W2FeIr9 in P4/mmm by r²SCAN → ρλ along the worst axis 21.3 ×10⁻¹⁶ Ω m²
NiPt2Zn3 in P-3m1 by r²SCAN → magnetization M 0.00 μ_B/atom
Ba3PbBr8 in I4/mmm by r2SCAN+rVV10 → average partial charge on barium by Bader partitioning 1.58 e, average partial charge on lead by Bader partitioning 1.29 e, average partial charge on bromine by Bader partitioning -0.75 e
LaSbS3 in P21/c by r2SCAN+rVV10 → average partial charge on lanthanum by Bader partitioning 1.94 e, average partial charge on antimony by Bader partitioning 1.20 e, average partial charge on sulfur by Bader partitioning -1.05 e
Sr2AgSn3 in Cm by r²SCAN → elastic modulus c44 16.2 GPa, elastic modulus c55 16.9 GPa, elastic modulus c66 12.3 GPa, elastic modulus c15 -5.6 GPa, elastic modulus c25 13.2 GPa, elastic modulus c35 0.8 GPa
TlPbPS4 in Pnma by r2SCAN+rVV10 → a-axis hole mass m_h,a 1.3 m_0, b-axis hole mass m_h,b 1.6 m_0, hole eff. mass (c direction) 1.8 m_0
TiCuAl in Imma by r²SCAN → bulk elastic modulus 134 GPa
Ac2OsO6 in P21/c by r²SCAN → n(O 2p) per atom summed over filled states 4.7, oxygen 2p band centre (filled states only, valence band top at zero) -3.32 eV